First-principles data

r2SCAN on HSE06 geometries run on diamond cubic Si (Fd-3m, cubic), Ge–Co complex (Ge_{Si}–Coᵢ), charge +1, spin 1, about C2v symmetry, nucleus: Si with 4 Si at 2.35 to 2.36 Å, 4.52 Å from the atom with the most spin, mean of 4 alike finished: Voronoi spin population of the atom = 0.009 electrons
HSE06 run on monoclinic HfO₂, W at an interstitial site (Wᵢ), charge -1, spin 1/2, about C1 symmetry, nucleus: Hf with 7 O at 2.04 to 2.23 Å, 5.24 Å from the atom with the most spin finished: Voronoi spin population of the atom = 0.009 electrons, net p-electron spin within the atom's projector augmented-wave sphere = 0.001 electrons, atomic d spin population ρ_d (PAW sphere) = 0.009 electrons
HSE06 run on 4H-SiC (P63mc), F on C's site next to a vacancy of C, 4H polytype, charge +2, spin 1/2, on the quasi-cubic site of C and the quasi-cubic site of C, about C1 symmetry, nucleus: Si with 2 C at 2.01 to 2.04 Å and 3 Si at 2.35 to 2.65 Å, 2.65 Å from the atom with the most spin finished: Voronoi spin population of the atom = 0.100 electrons, atomic s spin population ρ_s (PAW sphere) = -0.010 electrons, net p-electron spin within the atom's projector augmented-wave sphere = 0.002 electrons, atomic d spin population ρ_d (PAW sphere) = 0.028 electrons
r2SCAN on HSE06 geometries run on low quartz (SiO₂), Mg–H complex (Mg_{Si}–Hᵢ), charge 0, spin 1/2, about C1 symmetry, nucleus: Si with 4 O at 1.61 to 1.62 Å, 3.81 Å from the atom with the most spin finished: Voronoi spin population of the atom = -0.003 electrons